First-principles data

ωB97X-D3(BJ) gives the prereaction complex for gas-phase formation of Pt(C₂H₅)Cl₂I(CO) from PtCl₂(CO) and CH₃CH₂I by oxidative addition (OA) (spin multiplicity 1) a C-I distance (bond that the reaction breaks) of 2.13 Å, a C-I Mayer bond order (bond that the reaction breaks) of 1.00, a Pt-C distance (bond that the reaction forms) of 3.78 Å, a Pt-C Mayer bond order (bond that the reaction forms) of 0.00, a Pt-I distance (bond that the reaction forms) of 2.60 Å and a Pt-I Mayer bond order (bond that the reaction forms) of 0.56.